crystal  symmetry  system  measured  functional  remark  result
InBi  P4/nmm  (100) surface, 12.2 Å film  -  DFT (PBEsol)  -  work function φ 4.1 eV
Pd6Ge2Si  P-62m  (10-10) surface, 5.8 Å film  -  DFT (PBE)  -  density of states within about 0.2 eV of the Fermi energy 0.362 states/eV per atom
CdO4S  Cmcm  -  -  r²SCAN+D4  doubtful  harmonic average of the effective mass of holes over crystal directions 3.357 m_e
Cd2Te3Zn  P3m1  (11-20) facet, 4.5 Å film  -  PBE+D3(BJ)  -  ionization potential 5.3 eV
Li4O10Si2TiZr  P4mm  -  -  revTPSS  doubtful: it includes the strain energy of another functional's geometry  energy of mixing ΔE_mix (reference states: Li2TiSiO5 and Li2ZrSiO5, both in space group P4/nmm) 7.262 meV/atom
NbO4Ti  P21/c  (001) facet, 10.2 Å film  -  DFT (PBE)  -  avg. NN distance rNN 1.913 Å; geometric slab thickness excluding atomic radii 9.102 Å; minimum interatomic distance 1.830 Å
CTaTi  R3m  -  -  DFT (PBEsol)  -  formation energy -0.6 eV atom⁻¹
BN  Fmm2  freestanding sheet, 4 layers  BN (hexagonal, P63/mmc): band gap 5.9 eV (monolayer, 298 K, approximate value)  r2SCAN meta-GGA  -  calculated band gap Eg 4.2 eV